According to hybrid DFT (HSE06), the point defect F$_\text{O}$ in anatase (titanium(IV) oxide) (lowest-energy configuration for each charge state) (remark: an unsure charge correction; not checked against measurements) has a formation energy change ΔE$_{form}$ at the VBM for defect charge +1 and a +1.5% hydrostatic change in cell volume of -42 meV, a strain-induced shift in formation energy under +2% in-plane biaxial strain on (001), q = +1, E$_{F}$ = E$_{VBM}$ of -57 meV and a change in defect formation energy at +1% strain under uniaxial stress along [100] for charge state +1, most favorable orientation, Fermi level at the VBM of -13 meV.